Computed values

Task: estimate the PET-OMat-S (machine-learned potential) result for a H_{i}^× center in monoclinic ordered Si0.5Ge2.5N4 (No. 6) (28-atom cell, chemical potentials of the pure elements).
Answer: formation enthalpy 0.64 eV

Q: What does LDA give for a neutral Ta-on-Zr antisite in HfTa2ZrSi4 (Pmm2) (32-atom cell, from the pure elements)?
A: The formation enthalpy is 0.35 eV.

Task: estimate the PET-OMat-S (machine-learned potential) result for a neutral Cu interstitial in InGa2N3 (Cm) (24-atom cell, from the pure elements).
Answer: formation enthalpy 3.75 eV

Q: What does PBEsol give for a V_{Zr}^× center in orthorhombic ordered Zr0.5Ti0.5Si (No. 31) (32-atom cell, chemical potentials of the pure elements) (remark: doubtful: it includes the strain energy of another functional's geometry)?
A: The formation enthalpy is 4.33 eV.

Q: What does PBEsol give for a V_{Mo}^× center (next to 8 Mo) in triclinic TiMo6 (No. 2) (28-atom cell, Ti-rich growth conditions)?
A: The formation enthalpy is 3.42 eV.

Task: estimate the PET-OMAD-S (machine-learned potential) result for a V_{Cu}^× center in tetragonal Pd3Cu (No. 139) (32-atom cell, Cu-rich growth conditions).
Answer: formation enthalpy 1.56 eV

Task: estimate the AM05 result for a neutral Zn vacancy (site 2 of 2) in CdHg3Zn2Te6 (P3m1) (36-atom cell, from the pure elements) (remark: doubtful: it includes the strain energy of another functional's geometry).
Answer: formation enthalpy 1.62 eV

Task: estimate the PBEsol result for a Te_{Re}^× center in tetragonal ReSTe (No. 119) (24-atom cell, chemical potentials of the pure elements).
Answer: formation enthalpy 3.79 eV

Task: estimate the MACE-MPA-0 (machine-learned potential) result for a neutral B-on-P antisite in B12AsP (R3m) (56-atom cell, from the pure elements).
Answer: formation enthalpy 2.03 eV

Task: estimate the r2SCAN+SOC result for a neutral Nb vacancy (next to 2 As and 4 P) in Nb2AsP (Imm2) (36-atom cell, from the pure elements) (remark: doubtful: it includes the strain energy of another functional's geometry).
Answer: formation enthalpy 4.24 eV

Task: estimate the SevenNet-0+D3(BJ) (machine-learned potential) result for a V_{Se}^× center (next to 4 Cd) in monoclinic MgCd4Se3Te2 (No. 8) (30-atom cell, chemical potentials of the pure elements).
Answer: formation enthalpy 2.53 eV

Task: estimate the r2SCAN+D3(BJ) result for a V_{W}^× center in tungstenite (WS2) (No. 194) (24-atom cell, S-rich growth conditions).
Answer: formation enthalpy 3.67 eV

Q: What does PBEsol give for a V_{Se}^× center in rhombohedral Zn3S2Se (No. 160) (24-atom cell, chemical potentials of the pure elements)?
A: The formation enthalpy is 3.35 eV.

Q: What does PBEsol give for a V_{Al}^× center in β-Mn-type Mo3Al2C (24-atom cell, chemical potentials of the pure elements)?
A: The formation enthalpy is 0.96 eV.

Task: estimate the vdW-DF result for a S_{W}^× center in hexagonal NbW2MoS8 (No. 187) (36-atom cell, chemical potentials of the pure elements) (remark: doubtful: it includes the strain energy of another functional's geometry).
Answer: formation enthalpy 6.15 eV

Q: What does PBE give for an As_{i}^× center in trigonal In3Ga3PAs5 (No. 156) (36-atom cell, chemical potentials of the pure elements) (remark: doubtful)?
A: The formation enthalpy is 2.52 eV.

Task: estimate the LDA result for a neutral Nb-on-Mo antisite in NbW2Mo (C2/m) (32-atom cell, from the pure elements) (remark: doubtful: it includes the strain energy of another functional's geometry).
Answer: formation enthalpy -0.21 eV

Q: What does PBEsol give for a neutral Co vacancy in Co (Fm-3m) (27-atom cell, from the pure elements) (remark: doubtful: it includes the strain energy of another functional's geometry)?
A: The formation enthalpy is 2.16 eV.
As measured, Co (fcc, Fm-3m) has a vacancy formation energy of 1.25 eV (polycrystal, 833 to 1333 K, inferred from quenched-in internal friction, attribution to single vacancies uncertain, quenching).

Q: What does MACE-MPA-0 (machine-learned potential) give for a neutral C vacancy in Ti4HgPbC2 (P-6m2) (32-atom cell, from the pure elements)?
A: The formation enthalpy is 3.08 eV.

Task: estimate the PBEsol result for a V_{As}^× center (site 2 of 2) in rhombohedral Al7P3As2Sb2 (No. 160) (56-atom cell, chemical potentials of the pure elements) (remark: doubtful).
Answer: formation enthalpy 3.45 eV

Q: What does PBEsol give for a V_{O}^× center (site 3 of 6) in trigonal MgCd3Zn2O6 (No. 156) (36-atom cell, chemical potentials of the pure elements)?
A: The formation enthalpy is 2.16 eV.

Task: estimate the SevenNet-0 (machine-learned potential) result for a neutral O interstitial in Bi2O2Se (I4/mmm) (25-atom cell, from the pure elements).
Answer: formation enthalpy -0.50 eV

Task: estimate the PBE+D3(BJ) result for a neutral H interstitial in trigonal Se (P3221) (27-atom cell, from the pure elements) (remark: doubtful: it relaxed to a cell whose proportions differ from the given one's by over 8%).
Answer: formation enthalpy 1.04 eV

Q: What does PBE give for a V_{O}^× center (next to 1 Pb and 2 Ti) in orthorhombic PbTi3O8 (No. 65) (24-atom cell, chemical potentials of the pure elements) (remark: doubtful: it includes the strain energy of another functional's geometry)?
A: The formation enthalpy is 1.34 eV.

Task: estimate the PBEsol result for a Ge_{Te}^× center in monoclinic ordered GeS0.5Te0.5 (No. 8) (biaxially strained by -2% in the (100) plane ({0001} in hexagonal notation), cell of 36 atoms, elemental reference states).
Answer: formation enthalpy 1.23 eV

Task: estimate the r²SCAN result for a V_{N}^× center in AlN (48-atom cell, N-rich growth conditions).
Answer: formation enthalpy 6.64 eV

Task: estimate the r²SCAN result for a H_{i}^× center in B1 BaTe (32-atom cell, Te-rich growth conditions) (remark: doubtful: it includes the strain energy of another functional's geometry).
Answer: formation enthalpy 1.71 eV

Q: What does r²SCAN give for a Li_{Hg}^× center in B2 LiHg (32-atom cell, Hg-rich growth conditions) (remark: doubtful: it includes the strain energy of another functional's geometry)?
A: The formation enthalpy is 1.10 eV.

Task: estimate the PBE+D3(BJ) result for a neutral Au-on-As antisite (3-fold site) in BaAuInAs2 (P3m1) (30-atom cell, from the pure elements) (remark: doubtful: it includes the strain energy of another functional's geometry).
Answer: formation enthalpy 1.06 eV

Q: What does PBEsol give for a neutral As vacancy (next to 2 Al and 2 Ga) in GaAl4As5 (Imm2) (30-atom cell, from the pure elements) (remark: doubtful: it includes the strain energy of another functional's geometry)?
A: The formation enthalpy is 3.34 eV.

Task: estimate the PET-OMat-S (machine-learned potential) result for a Ga_{i}^× center in trigonal GaBBi2 (No. 156) (36-atom cell, chemical potentials of the pure elements).
Answer: formation enthalpy 0.93 eV

Q: What does PBE+D3(BJ) give for a neutral Sn vacancy (site 2 of 2) in a sheet of Sn3PbO4 (32-atom cell, from the pure elements) (remark: doubtful: it includes the strain energy of another functional's geometry)?
A: The formation enthalpy is 2.98 eV.